crystal	case	functional	remark	result
gaseous Co(acac)3	name: tris(acetylacetonato)cobalt	r²SCAN-D4//ωB97X-D3(BJ)	not checked against measurements	first vertical ionization energy 7.03 eV; adiabatic ionization energy 7.14 eV; vertical electron affinity EA_v 0.35 eV; adiabatic electron affinity 1.33 eV; vertical electron detachment energy of the anion 2.66 eV
adsorbate-free Cu(110)	etch step NF3(g) → F (on 2 Cu) + NF2 (on 2 Cu) (NF3 breaking its N-F bond), surface area of 1.08 nm² per cell	rev-vdW-DF2//r²SCAN+rVV10	not checked against measurements	reaction barrier with respect to the adsorbed reactant 0.06 eV; energy of the transition state relative to the isolated reactants -0.11 eV; transition-state energy relative to the final state, ETS − EFS 2.25 eV; effective activation energy Ea,eff (largest uphill climb from any state to a later one) 0.06 eV